Calculated properties

Nb5TiN6 [R32, No. 155] by PET-MAD-S 1.6 (machine-learned potential) => lowest q = 0 optical phonon frequency ν_opt (minus sign if imaginary) 186.7 1/cm
bulk Janus 3R-MoSSe by PBE+D3(BJ) => lowest q = 0 optical phonon frequency ν_opt (minus sign if imaginary) 206.1 1/cm, relative permittivity εr (electronic contribution, averaged over directions) 14.09, static refractive index n(0) averaged over directions 3.753
iron diarsenide (FeAs2) [Pnnm, No. 58] by PET-OMat-S (machine-learned potential) => lowest q = 0 optical phonon frequency ν_opt (minus sign if imaginary) 123.2 1/cm
B2 ruthenium aluminide [Pm-3m, No. 221], -1.6% [001] uniaxial strain by PET-MAD-S 1.6 (machine-learned potential) => lowest q = 0 optical phonon frequency ν_opt (minus sign if imaginary) 321.7 1/cm
In2GaAlSe6 [P-6m2] by GGA-PBE => lowest q = 0 optical phonon frequency ν_opt (minus sign if imaginary) -120.1 1/cm
4H-silicon carbide, external pressure of 10 GPa by GFN1-xTB (tight binding) => lowest q = 0 optical phonon frequency ν_opt (minus sign if imaginary) 167.5 1/cm
platinum ditelluride (PtTe2) [P-3m1, No. 164] by optB86b-vdW => lowest q = 0 optical phonon frequency ν_opt (minus sign if imaginary) 102.5 1/cm
NiCu2 [I4/mmm], +1.6% biaxial strain in the (001) plane by DFT-LDA => lowest q = 0 optical phonon frequency ν_opt (minus sign if imaginary) 178.5 1/cm